Simulation summary

Crystal	Space group	System	Method	Remark	Result
Nb3ZrC3	R3m, rhombohedral	-	MACE-MPA-0 (machine-learned potential)	without LO-TO splitting	highest optical phonon frequency at Γ 595 cm⁻¹
HgAg4Ge2S7	Cc, monoclinic	gold at the silver position (site 2 of 4), substitution level 1/8	DFT-r2SCAN	-	lattice parameter a 17.53 Å; lattice constant b 6.851 Å; cell length c 10.60 Å; relative change in volume per atom 0.081 %
Zn2Si2As3Sb	C2, monoclinic	germanium at the antimony position, substitution level 1/4	DFT-HSE06	doubtful	total magnetization of the cell 0.000 μ_B; maximum spin magnetic moment on a single atom 0.000 μ_B
SrBaGe2(010) slab	Pmc2_1, orthorhombic	6.3 Å slab	DFT-r2SCAN	-	electronic DOS in a window of about ±0.2 eV centered on the Fermi energy 0.354 states/eV per atom
Au2AgIn2	Pmmn	neutral Au vacancy (next to 2 Ag and 6 In), 30-atom cell	DFT-r2SCAN	-	electronic DOS in a window of about ±0.4 eV centered on the Fermi energy 0.333 states/eV per atom
CsCNSe	Pnma, orthorhombic	-	DFT-HSE06	-	V/N 29.6 Å³/atom
α-V2Cu3O8	P-1, triclinic	niobium at the vanadium position, substitution level 1/4	DFT-PBEsol	-	electronic DOS in a window of about ±0.4 eV centered on the Fermi energy 0.281 states/eV per atom; spin polarization near the Fermi level -34.81 %; total magnetization of the cell 2.027 μ_B; maximum spin magnetic moment on a single atom 0.551 μ_B
VPt3S2Se6	-	sheet	r2SCAN+rVV10	-	calculated maximum gap around the Fermi energy 0.406 eV; calculated ε(lowest unoccupied) − ε(highest occupied) 0.406 eV
V2PdS2Se4	C2/m, monoclinic	-	rVV10	-	enthalpy of formation -0.59 eV/atom
Ga4Co4RhIr3Hf4	P-43m, cubic	-	DFT-PBEsol	-	ρ 13.75 g cm⁻³; mean NN distance 2.650 Å; lattice parameter a 6.130 Å; average distance from Rh to its 8 nearest neighbors 2.645 Å; average distance from Ir to its 8 nearest neighbors 2.658 Å
SnZnCu2SeTe3(010) slab	Cm, monoclinic	12.7 Å slab	DFT-HSE06	-	calculated band-gap energy 0.97 eV
ZnSc2Mg	Fm-3m, cubic	-	BLYP	-	electronic DOS in a window of about ±0.2 eV centered on the Fermi energy 1.080 states/eV per atom; ⟨v_F⟩ 2.388 10⁵ m/s
CrCs4Se2S2	C2, monoclinic	-	PET-OMat-S (machine-learned potential)	-	V/N 40.3 Å³/atom
V2Ti2CN3	R-3m, rhombohedral	-	MS-B86bl	-	electronic DOS in a window of about ±0.4 eV centered on the Fermi energy 0.563 states/eV per atom
RhCu2Al3	P4/mmm	(110) surface, 10.7 Å film	DFT-HSE06	doubtful: it includes the strain energy of another functional's geometry	E_surf 1.15 J/m²
cation-ordered rock salt NbLi3O4	-	silicon at the lithium position, substitution level 1/12	DFT-HSE06	-	calculated maximum gap around the Fermi energy 3.053 eV; calculated ε(lowest unoccupied) − ε(highest occupied) 1.170 eV; total magnetization of the cell 1 μ_B; maximum spin magnetic moment on a single atom 0.456 μ_B
HfZrTiPtS8	P2/m	-	PBEsol0	-	calculated band-gap energy 2.00 eV
Pt2IrTi	P4/mmm, tetragonal	neutral titanium-on-platinum antisite, 32-atom supercell, referenced to the pure elements	r2SCAN+SOC	-	ΔE_f -0.52 eV
Zn2MgP2(11-20) slab	P-3m1, trigonal	9.8 Å slab	WC	doubtful: it includes the strain energy of another functional's geometry	E_surf 0.90 J/m²
PtCo2Ir(11-20) slab	R-3m, rhombohedral	5.3 Å slab	PBEsol+SOC	-	magnetic moment 1.16 Bohr magnetons per atom
MnFeCu4Ga6	I4/mmm	-	DFT-HSE06	-	calculated band-gap energy 0.00 eV
NiMnSrGe2(100) slab	I-4m2, tetragonal	4.1 Å slab	DFT-PBEsol	-	WF 3.32 eV
CoRuMnSi(110) slab	F-43m, cubic	8.1 Å slab	TM	-	WF 4.68 eV
Rh5W3	Amm2, orthorhombic	neutral rhodium monovacancy (site 2 of 3), 32-atom cell, W-rich growth conditions	DFT-HSE06	doubtful: it includes the strain energy of another functional's geometry	ΔE_f 2.93 eV